rhombohedral Hg$_2$Be$_3$S$_3$Te$_2$ (R3m) / LDA (remark: doubtful: it includes the strain energy of another functional's geometry) / E$_f$ -0.4 eV/atom
tetragonal ZrSb$_2$ (P4/nmm) / MS1 / E$_f$ -0.6 eV/atom
orthorhombic NbV$_4$Ge (Cmmm) / revTPSS (remark: doubtful: it includes the strain energy of another functional's geometry) / E$_f$ -0.2 eV/atom
orthorhombic LaAuTe$_2$ (Pnnm) / BEEF-vdW / E$_f$ -1.0 eV/atom
cubic CsVN$_2$ (Fd-3m) / SevenNet-0 (machine-learned potential) / E$_f$ -0.8 eV/atom
tetragonal Mg$_3$Cd$_3$Zn$_4$Sn$_2$ (I4/mmm) / HSE06 / E$_f$ 0.0 eV/atom
trigonal ScGa$_4$AlAs$_6$ (P3m1) / PET-OMAD-S (machine-learned potential) / E$_f$ -0.4 eV/atom
rhombohedral Sn$_5$Ge$_2$Si$_3$ (R3m) / r²SCAN / E$_f$ 0.2 eV/atom
AgInGa4Te2S2Se4 (P2) / HSE06 / E$_f$ -0.6 eV/atom
trigonal La$_4$Y$_2$O$_9$ (P-3m1) / HSE06 / E$_f$ -3.5 eV/atom
Rb2TeS2 (Cmc21) / GGA-PBEsol / E$_f$ -0.8 eV/atom
YZr2Al6 (P6/mmm) / LDA / E$_f$ -0.5 eV/atom